Computed values

compound & space group & case & method & result \\
\hline
Ba$_{6}$Ni$_{5}$O$_{15}$ & R32 & - & DFT-HSE06 & largest spin moment on one atom 1.700 μB \\
HfCuSn & P6$_{3}$/mmc & - & PET-OMat-S (machine-learned potential) & volume 18 Å³/atom \\
TiFe$_{2}$Al & P4/mmm & - & vdW-DF2 & density of states within about 0.2 eV of the Fermi level 1.272 states/eV per atom; mean Fermi velocity 1.855 10⁵ m/s; spin polarisation near the Fermi level -28.02 %; largest spin moment on one atom 0.191 μB \\
stibnite Sb$_{2}$S$_{3}$ & - & +1.5% [001] uniaxial strain & rev-vdW-DF2 & mean electron mass 0.44 m_e \\